First-principles data

When FeWBr3Cl3 (Cc) is calculated with r2SCAN+U+rVV10, the shear modulus is 10 GPa and the Young's modulus is 24 GPa.
We ran DFT (r2SCAN) on monoclinic CoAlB (C2/m) and found that its energy of formation is -0.32 eV per atom.
When BiNi2TiO6 (Pnma) is calculated with r2SCAN+U+rVV10, the density is 7.09 g/cm³ and the energy above competing phases is 56 meV/atom.
We ran DFT (r2SCAN) on orthorhombic MnCo3NiAl4 (Cmmm) and found that its net moment is 0.00 μB per atom.
We ran r2SCAN+rVV10 on monoclinic Ga4O3 (P21/c) and found that its volume is 15.1 Å³ per atom.
We ran r2SCAN+rVV10 on a monoclinic CuFe2GeC2O4F12(100) slab (C2/c) and found that its surface energy is 0.50 J/m².
When tetragonal Ni6CuGa (P4/mmm) is calculated with DFT (r2SCAN), the shear modulus is 80 GPa and the Young's modulus is 213 GPa.
When rhombohedral CrGa (R-3m) is calculated with DFT (r2SCAN), the largest atomic moment is 2.98 μB, the magnetisation is 0.03 T and the size of the spin polarisation at Fermi level is 45 %.
We ran r2SCAN+rVV10 on PdGa2S4 (Pnnm) (no spin) and found that its volume is 20.9 Å³ per atom.
We ran G0W0 from HSE06 with spin-orbit coupling on HgIn2Te2 (P-3m1) and found that its inversion energy by G0W0 (negative if inverted) is 1.29 eV, its margin of the class by G0W0 is 1.29 eV and its lasting inversion energy by G0W0 is 1.29 eV.
We ran DFT (r2SCAN) on orthorhombic AuAl5Si4 (Cmcm) and found that its volume is 18.7 Å³ per atom.
We ran DFT (r2SCAN) on tetragonal In4WO5 (P4/nmm) and found that its density is 6.78 g/cm³, its energy above competing phases is 77 meV/atom, its cohesive energy is 4.66 eV/atom and its states at Fermi level is 0.14 per eV per atom.
When Ni2CoMoO6 (P-1) is calculated with r2SCAN+U (remark: the magnetic order is undecided), the largest atomic moment is 2.61 μB, the magnetisation is 0.06 T and the lead of parallel spins over the best other order is -64 meV per magnetic atom.
We ran DFT (r2SCAN) on Hf3TaGaSi (C2) and found that its energy of formation is -0.60 eV per atom.
When triclinic MoBr4Cl (P-1) is calculated with a test of r2SCAN+U+rVV10's magnetic order (no splitting calculated) (remark: not an altermagnet), the mean altermagnetic splitting in HSE06 is 0.000 eV.
When monoclinic Y2ZrSnO6 (C2) is calculated with DFT (r2SCAN), the net moment is 0.00 μB per atom.
We ran DFT (r2SCAN) on the (211) surface of In2SnTe (I-42d) and found that its surface energy is 0.41 J/m².
In the lab, Bi (R-3m) shows a shear modulus of 12 GPa (cast). In the lab, Bi (rhombohedral, R-3m) shows a Young's modulus of 32 GPa. We ran DFT (PBEsol) on tetragonal Bi (I41/amd) and found that its shear modulus is 16 GPa and its Young's modulus is 44 GPa.
When monoclinic WNi3P4 (P21/c) is calculated with r2SCAN+rVV10, the energy of formation is -0.47 eV per atom.
We ran DFT (r2SCAN) on tetragonal FeInTh2PO5 (P4/nmm) and found that its volume is 16.0 Å³ per atom.
We ran DFT (PBEsol) on orthorhombic MnFe2NiAl2 (Amm2) and found that its largest atomic moment is 1.29 μB, its magnetisation is 0.63 T, its size of the spin polarisation at Fermi level is 61 % and its lead of parallel spins over the best other order is 10 meV per magnetic atom.
We ran DFT (r2SCAN) on InIrO (R-3) and found that its energy of formation is -0.97 eV per atom.
When a tetragonal Pd2CuHg(001) slab (P4/mmm) is calculated with DFT (r2SCAN), the work function is 4.27 eV.
We ran DFT (r2SCAN) on rhombohedral Y6RhO12 (R-3) and found that its volume is 13.4 Å³ per atom.
We ran DFT (PBEsol) on hexagonal Cr2GeC (P63/mmc) and found that its energy of formation is -0.16 eV per atom.
When triclinic Ba2GeSiP4 (P-1) is calculated with DFT (r2SCAN), the energy of formation is -0.68 eV per atom.
When tetragonal Sr4ScHO5 (I-4) is calculated with DFT (r2SCAN), the net moment is 0.00 μB per atom.
When orthorhombic Tl2Fe2Cl7 (Imma) is calculated with r2SCAN+U+rVV10, the largest atomic moment is 4.02 μB, the magnetisation is 0.04 T and the lead of parallel spins over the best other order is -63 meV per magnetic atom.
When orthorhombic GeB2Se5 (Pmmn) is calculated with r2SCAN+rVV10, the volume is 22.3 Å³ per atom.
We ran DFT (r2SCAN) on Ca2Ga(CN3)(CN2) (P1) and found that its net moment is 0.00 μB per atom.
We ran r2SCAN+rVV10 on trigonal NiCoMnMo4B7N7SeS7Cl6 (P-3) and found that its density is 3.66 g/cm³, its energy above competing phases is 32 meV/atom and its cohesive energy is 5.40 eV/atom.
When trigonal MnIr4Ga (P-3m1) is calculated with DFT (r2SCAN), the bulk modulus is 274 GPa.